Calculated properties

According to r²SCAN, the (103) surface of La2Pd4GaGe3 in P4mm (remark: on the second side of (103), S next to La, H to La and Pd) has an E_a(H2S* dissociation, r2SCAN) of 0.11 eV and a r2SCAN TS energy for H2S dissociation relative to the gas-phase molecule and clean surface of -0.515 eV. At the r²SCAN level, the La2Pt3GaSi4(101) surface in Ibam, #72 (remark: on (101), S next to La, H to La and Pt) shows an E_a(H2S* dissociation, r2SCAN) of 0.09 eV and a r2SCAN TS energy for H2S dissociation relative to the gas-phase molecule and clean surface of -0.546 eV. At the r²SCAN level, the LuNiGe2(105) surface in Immm, #71 (remark: on (105), S next to Lu, H to Lu and Ni) shows an E_a(H2S* dissociation, r2SCAN) of 0.19 eV and a r2SCAN TS energy for H2S dissociation relative to the gas-phase molecule and clean surface of -0.515 eV. According to r²SCAN, the hexagonal Pd2Ge(11-21) surface in P-62m, #189 (remark: on the second side of (11−21), next to Pd) has an E_a(H2S* dissociation, r2SCAN) of 0.20 eV, a r²SCAN co-adsorption energy of adjacent H2S fragments of -1.39 eV and a r2SCAN TS energy for H2S dissociation relative to the gas-phase molecule and clean surface of -0.637 eV. According to r²SCAN, the CrNi2B4(001) surface in Immm, #71 (remark: on (001), next to Ni) has an E_a(H2S* dissociation, r2SCAN) of 0.58 eV, a r²SCAN barrier height E_b for dissociative chemisorption of gaseous H2S of 0.03 eV and a r2SCAN TS energy for H2S dissociation relative to the gas-phase molecule and clean surface of 0.03 eV. At the r²SCAN level, the Er5Pd2Te(001) surface in I4/mcm, #140 (remark: on (001), nearest to Er) shows an E_a(H2S* dissociation, r2SCAN) of 0.21 eV and a r2SCAN TS energy for H2S dissociation relative to the gas-phase molecule and clean surface of -0.553 eV. At the r²SCAN level, the (001) surface of Hf3Pd4P3 in Pnma (remark: on (001), next to Pd) shows an E_a(H2S* dissociation, r2SCAN) of 0.11 eV and a r2SCAN TS energy for H2S dissociation relative to the gas-phase molecule and clean surface of -0.95 eV. According to r²SCAN, the PdPtBi2(11-20) surface in P-3m1, #164 (remark: on (11−20), S next to Pd, H to Pd and Pt) has an E_a(H2S* dissociation, r2SCAN) of 0.29 eV and a r2SCAN TS energy for H2S dissociation relative to the gas-phase molecule and clean surface of -0.041 eV. At the r²SCAN level, the PrNiB4(111) surface in I4/mmm, #139 (remark: on (111), S next to Pr, H to Ni and Pr) shows an E_a(H2S* dissociation, r2SCAN) of 0.07 eV, a r²SCAN co-adsorption energy of adjacent H2S fragments of -1.03 eV and a r2SCAN TS energy for H2S dissociation relative to the gas-phase molecule and clean surface of -0.576 eV. According to r²SCAN, the K2Pd3P2(011) surface in P21/c, #14 (remark: on (011), S next to K and Pd, H to Pd) has an E_a(H2S* dissociation, r2SCAN) of 0.11 eV, a r²SCAN co-adsorption energy of adjacent H2S fragments of -1.42 eV and a r2SCAN TS energy for H2S dissociation relative to the gas-phase molecule and clean surface of -0.536 eV. At the r²SCAN level, the Tb5Pd2Sb(001) surface in I4/mcm, #140 (remark: on the Sb side of (001), S next to Tb, H to Sb and Tb) shows an E_a(H2S* dissociation, r2SCAN) of 0.09 eV and a r2SCAN TS energy for H2S dissociation relative to the gas-phase molecule and clean surface of -0.764 eV. According to r²SCAN, the ZrAl3-type Pd3In(114) surface in I4/mmm, #139 (remark: on (114), next to Pd) has an E_a(H2S* dissociation, r2SCAN) of 0.15 eV, a r2SCAN TS energy for H2S dissociation relative to the gas-phase molecule and clean surface of -0.657 eV and a r²SCAN co-adsorption energy of adjacent H2S fragments of -1.24 eV. At the r²SCAN level, the Pd3Pt4(017) surface in Immm, #71 (remark: on (017), nearest to Pt) shows an E_a(H2S* dissociation, r2SCAN) of 0.08 eV and a r2SCAN TS energy for H2S dissociation relative to the gas-phase molecule and clean surface of -0.843 eV. According to r²SCAN, the W2Ni3Pt4(310) surface in C2/m, #12 (remark: on (310), S nearest to W, H to Ni) has an E_a(H2S* dissociation, r2SCAN) of 0.11 eV and a r2SCAN TS energy for H2S dissociation relative to the gas-phase molecule and clean surface of -0.898 eV. At the r²SCAN level, the Pd5SnSi(112) surface in P4/mmm, #123 (remark: on (112), nearest to Pd) shows an E_a(H2S* dissociation, r2SCAN) of 0.12 eV, a r2SCAN TS energy for H2S dissociation relative to the gas-phase molecule and clean surface of -0.77 eV and a r²SCAN co-adsorption energy of adjacent H2S fragments of -1.29 eV. At the r²SCAN level, the Tb5Pd2Bi(001) surface in I4/mcm, #140 (remark: on the Bi side of (001), S next to Tb, H to Bi and Tb) shows an E_a(H2S* dissociation, r2SCAN) of 0.12 eV and a r2SCAN TS energy for H2S dissociation relative to the gas-phase molecule and clean surface of -0.713 eV. At the r²SCAN level, the (100) surface of Pd3Bi in Pmma (remark: on the first side of (100), next to Pd) shows an E_a(H2S* dissociation, r2SCAN) of 0.06 eV, a r²SCAN co-adsorption energy of adjacent H2S fragments of -1.21 eV and a r2SCAN TS energy for H2S dissociation relative to the gas-phase molecule and clean surface of -0.459 eV. At the r²SCAN level, the CaPtSi3(100) surface in I4mm, #107 (remark: on (100), S nearest to Ca, H to Si) shows an E_a(H2S* dissociation, r2SCAN) of 0.15 eV and a r2SCAN TS energy for H2S dissociation relative to the gas-phase molecule and clean surface of -0.407 eV. According to r²SCAN, the Pt7InSi2(001) surface in I4/mmm, #139 (remark: on the Pt side of (001), next to Pt) has an E_a(H2S* dissociation, r2SCAN) of 0.06 eV, a r²SCAN co-adsorption energy of adjacent H2S fragments of -1.93 eV and a r2SCAN TS energy for H2S dissociation relative to the gas-phase molecule and clean surface of -0.87 eV. According to r²SCAN, the YNi9Zn2(001) surface in P4/mbm, #127 (remark: on the Ni side of (001), nearest to Ni) has an E_a(H2S* dissociation, r2SCAN) of 0.17 eV and a r2SCAN TS energy for H2S dissociation relative to the gas-phase molecule and clean surface of -0.752 eV. According to r²SCAN, the (0001) surface of Ni3In in P63/mmc (remark: on (0001), nearest to Ni) has an E_a(H2S* dissociation, r2SCAN) of 0.12 eV and a r2SCAN TS energy for H2S dissociation relative to the gas-phase molecule and clean surface of -0.732 eV. According to r²SCAN, the (112) surface of Y2Pt4AlSi3 in P-4m2 (remark: on (112), S next to Y, H to Pt and Y) has an E_a(H2S* dissociation, r2SCAN) of 0.09 eV and a r2SCAN TS energy for H2S dissociation relative to the gas-phase molecule and clean surface of -0.64 eV. According to r²SCAN, the WNiP2(0001) surface in P63/mmc, #194 (remark: on (0001), nearest to Ni) has an E_a(H2S* dissociation, r2SCAN) of 0.12 eV. According to r²SCAN, the Pd2TlIn2(0001) surface in P-3m1, #164 (remark: on (0001), next to Pd) has an E_a(H2S* dissociation, r2SCAN) of 0.26 eV and a r2SCAN TS energy for H2S dissociation relative to the gas-phase molecule and clean surface of -0.263 eV.